| Formula | Symmetry | Case | Functional | Remark | Result |
|---|---|---|---|---|---|
| Ruddlesden-Popper SnSr2O4 (110) | #139 | terminated by half a plane of O over Sr2SnO2, from the bulk band edges | DFT-r2SCAN | - | electron affinity 2.6 eV |
| SnBa3P3 | #14 | neutral Ba vacancy, in the barium-rich limit, 4e position at fractional coordinates 0.23, 0.57, 0.2 | r²SCAN+rVV10 | - | formation energy 3.6 eV |
| SrGaAlS4 | P4/nbm | Ga on Al's site | r²SCAN with HSE06 band edges | - | unpaired electrons (charge +1) 1; unpaired electrons (charge 0) 0.00 |
| Ga2CaO4 | #33 | O vacancy, 4a site, fractional coordinates 0.09, 0.13, 0.52, growth limit where the defect forms most readily | r²SCAN with HSE06 band edges | further charges may be stable | formation energy with Fermi level at valence band top (charge +2) -4.91 eV; formation energy with Fermi level at valence band top (charge +1) -1.49 eV; formation energy with Fermi level at valence band top (charge 0) 0.99 eV |
| Ir6Ba7O19 (201) | #12 | terminated by BaO over Ir | DFT-r2SCAN | - | work function 3.5 eV |
| Sn2La2O7 | #227 | neutral Sn vacancy, in the tin-rich limit | DFT-r2SCAN | - | formation energy 11.4 eV |
| beta-PtO2 (010) | - | terminated by O over Pt, from the bulk band edges | DFT-r2SCAN | - | electron affinity 6.4 eV |
| PtOF2 (010) | #29 | terminated by F over F and Pt, from the bulk band edges | DFT-HSE06 | - | electron affinity 8.0 eV |